Compound  Space group  System  Method  Remark  Result  experiment
Na2AuAs  Cmcm  neutral Vac_Na, 32-atom cell, chemical potentials of the pure elements  DFT (PBE)  -  energy of formation 1.61 eV  -
Tl2AlInSe4  I-42m  (100) surface, 4.0 Å film  r2SCAN meta-GGA  -  computed bandgap 1.40 eV  -
MgZn7O8  Amm2  neutral Vac_O (site 1 of 5), 32-atom simulation cell  r2SCAN meta-GGA  -  mean outward NN displacement Δr around the defect -0.195 angstrom; greatest distance moved by any host atom 0.213 angstrom  -
half-Heusler yttrium platinum antimonide(110) surface  -  film thickness 11.5 Å  r2SCAN meta-GGA  -  surface energy σ 1.25 J m-2  -
chalcopyrite copper gallium diselenide  I-42d  neutral Ga_Cu, 32-atom simulation cell  DFT (PBEsol)  -  mean outward NN displacement Δr around the defect 0.123 angstrom; greatest distance moved by any host atom 0.125 angstrom  -
1T-niobium diselenide  -  sheet, 4-layer slab  PBE+D3(BJ)  -  cleavage energy Ecl 0.64 J m-2  -
Cu7Zn  P2/m  neutral Vac_Cu (site 4 of 5), 32-atom supercell, Zn-rich conditions  DFT (PBEsol)  -  energy of formation 1.13 eV  -
chromium(III) oxychloride  Pmmn  sheet, 1 layer thick  rVV10  -  magnetic moment 1.00 μB per atom  -
HfSi3O8  C2/m  neutral Vac_Si (site 2 of 2), 24-atom simulation cell  DFT (PBEsol)  doubtful: the moment doesn't fit the electron count, so bands are partly filled on this k-mesh  total spin magnetic moment of the cell 2.545 μB; maximum local spin moment 0.391 μB  -
rhombohedral aluminum carbide(11-20) surface  R-3m  film thickness 6.6 Å  PBE+D3(BJ)  -  ionization potential 4.63 eV  -
rutile-type silica(110) surface  -  film thickness 8.9 Å  DFT (PBE)  doubtful: it includes the strain energy of another functional's geometry  surface energy σ 1.19 J m-2  SiO2 (amorphous): mean surface energy = 0.259 J/m² (296 K, surface enthalpy, dried precipitated silica gel, heat of solution calorimetry)
InAl2NP2  P3m1  (11-20) surface, 5.6 Å film  HSEsol  -  computed bandgap 1.40 eV  -
SnSiO4  Pmmm  -  SevenNet-0 (machine-learned potential)  -  E_form -1.93 eV per atom  -
SnMoS4  P-6m2  Bi_Sn, -2% (0001) epitaxial strain, dopant fraction 1/4  PBE+D3(BJ)  doubtful  total spin magnetic moment of the cell 0.327 μB; maximum local spin moment 0.031 μB  -
ThCu2  P6/mmm  -  optB86b-vdW  doubtful: it includes the strain energy of another functional's geometry  E_form -0.20 eV per atom  -
LaCrAsS  P4/nmm  neutral Cr_As, 32-atom simulation cell  DFT (PBEsol)  -  mean outward NN displacement Δr around the defect -0.253 angstrom; greatest distance moved by any host atom 0.253 angstrom  -
WMoAl10  P312  Pb_Al (site 1 of 5), 10% Pb-doped  DFT (PBEsol)  -  average DOS within approximately ±0.4 eV of the Fermi level 0.267 states/eV per atom  -
alpha-magnesium bismuthide(11-20) surface  P-3m1  film thickness 7.1 Å  revPBE+D3(BJ)  doubtful  workfunction 3.86 eV  -
TiPt8  I4/mmm  (001) surface, 7.9 Å film  DFT (PBE)  -  surface energy σ 2.05 J m-2  -
AlGa3As2N2  Fmm2  -  PET-OMat-S (machine-learned potential)  -  alloy formation enthalpy from the P-4m2 parent compounds Ga2AsN and Al2AsN -3.197 meV per atom  -
In2PSb  R-3m  -  r2SCAN meta-GGA  -  average DOS within approximately ±0.4 eV of the Fermi level 0.411 states/eV per atom  -
Hf3TiN4  Pm-3m  neutral H_i, 32-atom cell, chemical potentials of the pure elements  r2SCAN+rVV10  doubtful: it includes the strain energy of another functional's geometry  energy of formation 1.58 eV  -
Mg2ZnO3  P2/m  neutral O vacancy (site 3 of 4), 24-atom cell  DFT-LDA  -  mean outward NN displacement Δr around the defect -0.042 angstrom; greatest distance moved by any host atom 0.327 angstrom  -
B3 beryllium sulfide  -  -  HSE06@PBE  -  computed bandgap 4.11 eV  band gap = 5.5 eV